Y3CrAl3Si2 (space group P-62m, hexagonal) / r2SCAN / Vzz at the Al nucleus: -2.40 ×10²¹ V/m² / ηQ(Al): 0.43 / magnitude of CQ(Al): 8.52 MHz / highest NQR transition frequency for Al: 2.47 MHz / Vzz at the Si nucleus: -2.88 ×10²¹ V/m² / ηQ(Si): 0.04
Li2HfAl9 (space group P4/mmm) / r2SCAN / bandwidth of hyperbolic dispersion: 0.00 eV / interband ε2 averaged over 800–2500 nm: 53
Y2RhCuAl4 (space group Amm2) / r2SCAN / unscreened Drude plasma energy: 3.61 eV / lowest of the three principal unscreened plasma energies: 2.54 eV / lowest plasmon frequency: 14.74 eV / negative of the ratio of the real to the imaginary part of the permittivity at 633 nm: 0.05 / solar absorptance of an opaque sample: 43 % / luminous transmittance of a 10 nm thick film: 24 %
AmSe2At2 (space group P-1, triclinic) / r2SCAN+rVV10 / average Am Bader charge: 1.56 e / average Se Bader charge: -0.34 e / average At Bader charge: -0.44 e